First-principles data

Calculations on Ba4Al3InSn4H4 (space group P3m1) with HSE06 yield a ρ of 5.101 g/cm³, an average nearest-neighbor distance ⟨dNN⟩ of 2.249 Å, a cell parameter a of 9.261 Å, a c lattice constant of 5.365 Å, a ⟨dNN⟩ for In of 1.950 Å and a ⟨dNN⟩ for Al of 1.721 Å.
Calculations on Al5Cu2RuAgNi (space group Cm) with r2SCAN yield a ρ of 6.127 g/cm³, an average nearest-neighbor distance ⟨dNN⟩ of 2.452 Å, a cell parameter a of 12.37 Å, a unit-cell parameter b of 3.990 Å, a c lattice constant of 6.786 Å and a ∠(a, c) of the conventional cell of 121.0 deg.